Bi3 Cu2 O14 Sb3 in R-3m; r2SCAN; crystal density: 7.99 g cm⁻³; cohesive energy (E_coh): 4.15 eV per atom; density of states at the Fermi energy: 0.09 per eV per atom
TlMgSbO4·6H2O in Pmn2_1; r2SCAN+rVV10; crystal density: 3.45 g cm⁻³; E_hull (compound itself excluded from the hull): 51 meV atom⁻¹; cohesive energy (E_coh): 3.80 eV per atom
Pt2 Sn1 Y1 in P6_3/mmc; r2SCAN; crystal density: 12.30 g cm⁻³; E_hull (compound itself excluded from the hull): -32 meV atom⁻¹; cohesive energy (E_coh): 5.75 eV per atom; density of states at the Fermi energy: 0.44 per eV per atom
As1 Cu3 Se4 in Pmn2_1; r2SCAN; crystal density: 5.66 g cm⁻³; E_hull (compound itself excluded from the hull): 8 meV atom⁻¹; cohesive energy (E_coh): 3.27 eV per atom [expt.: As1 Cu3 Se4 (sphalerite): density 5.61 g/cm³ (experimental)]
Ti3V2Ge3 in P63/mcm; PBEsol; crystal density: 6.54 g cm⁻³; E_hull (compound itself excluded from the hull): -20 meV atom⁻¹; density of states at the Fermi energy: 0.81 per eV per atom
Ca3 In2 O6 in Pmc2_1; r2SCAN; crystal density: 5.08 g cm⁻³; E_hull (compound itself excluded from the hull): 30 meV atom⁻¹; cohesive energy (E_coh): 5.14 eV per atom
Ag1 Al1 Si1 Te4 in I-4; r2SCAN; crystal density: 5.13 g cm⁻³; E_hull (compound itself excluded from the hull): 2 meV atom⁻¹; cohesive energy (E_coh): 3.18 eV per atom
Ga4 Ge1 Sb2 Se1 in I-42m; r2SCAN; crystal density: 5.31 g cm⁻³; E_hull (compound itself excluded from the hull): 27 meV atom⁻¹; cohesive energy (E_coh): 3.12 eV per atom
B1 N1 Th1 in Cmcm; r2SCAN; crystal density: 10.56 g cm⁻³; E_hull (compound itself excluded from the hull): 1 meV atom⁻¹; cohesive energy (E_coh): 6.98 eV per atom; density of states at the Fermi energy: 0.27 per eV per atom
Ba1 F2 Fe1 O4 P1 in P2_1/c; r2SCAN+U; crystal density: 4.60 g cm⁻³; E_hull (compound itself excluded from the hull): -49 meV atom⁻¹
Ba4 Cu2 O9 Sc2 in Fmmm; r2SCAN+U; crystal density: 5.54 g cm⁻³; E_hull (compound itself excluded from the hull): 6 meV atom⁻¹
MgGeSi in Cmcm; r2SCAN; crystal density: 3.67 g cm⁻³; E_hull (compound itself excluded from the hull): 329 meV atom⁻¹; cohesive energy (E_coh): 3.27 eV per atom; density of states at the Fermi energy: 0.33 per eV per atom
2H-zinc selenide; r2SCAN; crystal density: 5.27 g cm⁻³; E_hull (compound itself excluded from the hull): -523 meV atom⁻¹; cohesive energy (E_coh): 2.85 eV per atom [expt.: density 5.26 g/cm³ (wurtzite, 300 K); ZnSe (F-43m): cohesive energy 119.2 kcal/mol (atomization energy per formula unit)]
Be1 Ge2 Hg1 P4 in I-4; r2SCAN; crystal density: 5.02 g cm⁻³; E_hull (compound itself excluded from the hull): 39 meV atom⁻¹; cohesive energy (E_coh): 3.34 eV per atom
O-form phosphorus pentoxide; r2SCAN+rVV10; crystal density: 2.74 g cm⁻³; E_hull (compound itself excluded from the hull): 14 meV atom⁻¹; cohesive energy (E_coh): 5.20 eV per atom [expt.: density 2.737 g/cm³ (R (orthorhombic), 300 K, pycnometry); P4O10 (phase not stated): cohesive energy 6734.3 kJ/mol (298 K)]
Ag2 P3 in C2/m; r2SCAN; crystal density: 5.24 g cm⁻³; E_hull (compound itself excluded from the hull): 14 meV atom⁻¹; cohesive energy (E_coh): 3.21 eV per atom [expt.: Ag2 P3 (phase not stated): density 4.63 g/cm³ (293 K)]
Ag1 Hg12 in Im-3; r2SCAN; crystal density: 12.76 g cm⁻³; cohesive energy (E_coh): 0.62 eV per atom; density of states at the Fermi energy: 0.22 per eV per atom
Au1 Bi1 Na2 in Cmcm; r2SCAN; crystal density: 7.02 g cm⁻³; E_hull (compound itself excluded from the hull): -34 meV atom⁻¹; cohesive energy (E_coh): 2.42 eV per atom
Cl1 O4 Pb1 Re1 in Pmn2_1; r2SCAN+rVV10; crystal density: 7.04 g cm⁻³; E_hull (compound itself excluded from the hull): -13 meV atom⁻¹; cohesive energy (E_coh): 5.11 eV per atom
Ge2 Te3 in C2; r2SCAN+D4; crystal density: 5.10 g cm⁻³; E_hull (compound itself excluded from the hull): 17 meV atom⁻¹
AgMgInSe3 in C2221; r2SCAN+rVV10; crystal density: 4.96 g cm⁻³; E_hull (compound itself excluded from the hull): 13 meV atom⁻¹; cohesive energy (E_coh): 3.43 eV per atom
Sc2OSe2 in Pnma; r2SCAN; crystal density: 4.68 g cm⁻³; E_hull (compound itself excluded from the hull): 60 meV atom⁻¹; cohesive energy (E_coh): 5.73 eV per atom
HgTe in F-43m; PBEsol; crystal density: 7.90 g cm⁻³; E_hull (compound itself excluded from the hull): -145 meV atom⁻¹; density of states at the Fermi energy: 0.01 per eV per atom [expt.: density 8.1 g/cm³]
Co1 O8 Ta2 Zn2 in C2/c; r2SCAN; crystal density: 7.76 g cm⁻³; E_hull (compound itself excluded from the hull): 16 meV atom⁻¹; cohesive energy (E_coh): 5.88 eV per atom
Cu2 Ni3 Se8 in R-3m; r2SCAN; crystal density: 6.39 g cm⁻³; E_hull (compound itself excluded from the hull): 103 meV atom⁻¹; cohesive energy (E_coh): 3.41 eV per atom; density of states at the Fermi energy: 0.65 per eV per atom
CaSb2Te4 in R-3m; r2SCAN; crystal density: 5.53 g cm⁻³; E_hull (compound itself excluded from the hull): 36 meV atom⁻¹; cohesive energy (E_coh): 2.93 eV per atom
S1 Zr3 in Cmcm; PBEsol; crystal density: 6.74 g cm⁻³; E_hull (compound itself excluded from the hull): 25 meV atom⁻¹; density of states at the Fermi energy: 0.54 per eV per atom
Cd1 Hg1 Mg2 S4 in I-42m; r2SCAN; crystal density: 4.22 g cm⁻³; E_hull (compound itself excluded from the hull): 27 meV atom⁻¹; cohesive energy (E_coh): 3.17 eV per atom
Ta3Ir4Al in P4/mmm; r2SCAN; crystal density: 18.25 g cm⁻³; E_hull (compound itself excluded from the hull): 6 meV atom⁻¹; cohesive energy (E_coh): 7.77 eV per atom; density of states at the Fermi energy: 0.57 per eV per atom
As2 Mn1 S4 in C2/m; r2SCAN+rVV10; crystal density: 3.72 g cm⁻³; E_hull (compound itself excluded from the hull): 30 meV atom⁻¹; cohesive energy (E_coh): 3.54 eV per atom
Ni4 O8 Sr1 in R-3m; r2SCAN+U; crystal density: 4.50 g cm⁻³; E_hull (compound itself excluded from the hull): 38 meV atom⁻¹
CuMnTiS4 in Imma; r2SCAN; crystal density: 3.94 g cm⁻³; E_hull (compound itself excluded from the hull): 3 meV atom⁻¹; cohesive energy (E_coh): 4.45 eV per atom; density of states at the Fermi energy: 0.27 per eV per atom